Hf3Sb (P6_3/mmc)
functional: LDA
density of states within about 0.4 eV of the Fermi level: 0.999 states/eV per atom

TaNbC2 (P-6m2), W replacing Nb, 1 of 8 replaced
functional: PBE
density of states within about 0.4 eV of the Fermi level: 0.407 states/eV per atom

ilmenite TiFeO3
functional: LDA
density of states within about 0.4 eV of the Fermi level: 0.378 states/eV per atom
spin polarisation near the Fermi level: -99.64 %
largest spin moment on one atom: 3.675 μB
lab value: ordered moment 4 μB (ilmenite, for Fe)

TiSnS4 (P2/m), Nb replacing Ti, 1 of 4 replaced
functional: optB88-vdW
density of states within about 0.4 eV of the Fermi level: 0.216 states/eV per atom

β-Nb2N (P-31m), neutral N vacancy (site 2 of 2), 27-atom cell
functional: PBE
density of states within about 0.4 eV of the Fermi level: 0.501 states/eV per atom

MoTe2, Bi replacing Mo in a sheet, 12.5% Bi-doped
functional: PBEsol
density of states within about 0.4 eV of the Fermi level: 0.417 states/eV per atom

AuGaAl (I-4m2), Li substituting for Ga, under +4.5% of biaxial strain in the (001) plane, 1 in 8
functional: LDA
density of states within about 0.4 eV of the Fermi level: 0.330 states/eV per atom

1T-NiTe2 (P-3m1), Pb replacing Ni, 1 of 9 replaced
functional: PBE
density of states within about 0.4 eV of the Fermi level: 0.575 states/eV per atom

GaAl5 (C2/m), neutral Al antisite on the Ga site, calculated in a cell of 36 atoms
functional: PBE
density of states within about 0.4 eV of the Fermi level: 0.401 states/eV per atom

PdCoNi (P3m1)
functional: PBEsol
remark: doubtful
density of states within about 0.4 eV of the Fermi level: 1.164 states/eV per atom

IrCo2NiAl4 (Pmmm), Cu replacing Co (site 1 of 2), 25% Cu-doped
functional: LDA
density of states within about 0.4 eV of the Fermi level: 0.454 states/eV per atom
net spin moment of the cell: 0.000 μB
largest spin moment on one atom: 0.001 μB

TaC (I4/mmm), neutral N interstitial, under -2% of biaxial strain in the (001) plane, 32-atom cell
functional: PBE
density of states within about 0.4 eV of the Fermi level: 0.290 states/eV per atom

WTaS3Se (P3m1), neutral W vacancy, 24-atom cell
functional: r2SCAN+D3(BJ)
density of states within about 0.4 eV of the Fermi level: 0.573 states/eV per atom

Mo3Sb7 (Im-3m), Sn substituting for Sb (7-fold site), 3.57% Sn
functional: r2SCAN+rVV10
density of states within about 0.4 eV of the Fermi level: 0.790 states/eV per atom

TiNbCo4 (F-43m)
functional: PBE
density of states within about 0.4 eV of the Fermi level: 1.431 states/eV per atom

Li2Fe2CS (P4mm)
functional: RPBE
remark: doubtful
density of states within about 0.4 eV of the Fermi level: 0.468 states/eV per atom

TaWAs2 (Pmm2)
functional: TPSS
density of states within about 0.4 eV of the Fermi level: 0.396 states/eV per atom

TiNbAlC (P-6m2), Cd substituting for Al (next to 6 Al and 6 Nb), 1 in 8
functional: r2SCAN
density of states within about 0.4 eV of the Fermi level: 0.330 states/eV per atom

ZrTi3Si4 (Pm), Ag replacing Ti (site 2 of 3), 1 of 12 replaced
functional: r2SCAN
density of states within about 0.4 eV of the Fermi level: 0.418 states/eV per atom

Sc6CdIn (P-6m2), W replacing Sc (site 2 of 2), 1 of 18 replaced
functional: optB88-vdW
remark: doubtful: the average over energy may be far from the value at the Fermi level itself, and can even change the other way
density of states within about 0.4 eV of the Fermi level: 1.239 states/eV per atom

Zr3MoC4 (R-3m)
functional: rev-vdW-DF2
density of states within about 0.4 eV of the Fermi level: 0.275 states/eV per atom

TiAl (P-6m2)
functional: PBE
density of states within about 0.4 eV of the Fermi level: 1.099 states/eV per atom

LiCo2 (P6_3/mmc)
functional: AM05
density of states within about 0.4 eV of the Fermi level: 1.022 states/eV per atom
spin polarisation near the Fermi level: -57.16 %
largest spin moment on one atom: 1.574 μB

Ti4Mo4C5 (Cm)
functional: vdW-DF2
density of states within about 0.4 eV of the Fermi level: 0.545 states/eV per atom